Compound, Symmetry, System, Theory, Remark, Result
AlPt2Y, #194, -, DFT (PBEsol), -, DOS within ~0.2 eV of EF 0.502 states/eV per atom
rhombohedral Bi, #166, "substitutional niobium atom, 1 in 32", HSE06 hybrid DFT, -, DOS within ~0.4 eV of EF 0.323 states/eV per atom
InAgCu2P2O8, #12, -, DFT (PBEsol), doubtful, hole effective mass mh* harmonically averaged over directions 5.163 m_0
PdK2F4, #123, "neutral vacancy on the fluorine sublattice, 28-atom cell", r2SCAN meta-GGA, -, total spin moment ms of the cell 1 Bohr magnetons; maximum site-projected spin moment 0.598 Bohr magnetons
TaLuN2O, #26, -, r2SCAN meta-GGA, -, lattice constant a 7.781 angstrom; unit cell dimension b 5.415 angstrom; cell parameter along the c axis 5.674 angstrom
TiMo3Se8, P-6m2, "neutral Ti interstitial, 36-atom cell", MGGAC, "doubtful: the cells may differ in a second way, such as a distortion that only some of them made, so their differences needn't come from the stated change", DOS within ~0.4 eV of EF 0.372 states/eV per atom
Ti6CO2(001) slab, #58, 4.4 Å film, r2SCAN meta-GGA, -, work function Φ 3.31 eV
Ti8In, I4/mmm, "(001) surface, 3.9 Å film", r2SCAN meta-GGA, -, work function Φ 3.71 eV